Computed values

compound	space group	system	theory	result
Au2CdSiS2Se2	C2	-	DFT (r2SCAN)	CBM effective mass 0.32 m_e
hexagonal HfTaAl	#194	lattice fixed to that of HfZrAl	DFT (r2SCAN)	avg. NN distance rNN 2.856 Å; Ta-site bond length averaged over the 14 nearest neighbours 3.140 Å